{"formula": "MnRuIrMgC", "sg": "Pmmm, No. 47", "xc": "MACE-MPA-0 (machine-learned potential)", "remark": "not the ground state", "compression modulus [GPa]": 189}